{"compound": "orthorhombic SnGeSi₂O₈", "space_group": "No. 65", "method": "DFT-HSE06", "calculated largest energy gap near the Fermi level [eV]": 4.097, "calculated HOMO-LUMO gap [eV]": 4.097}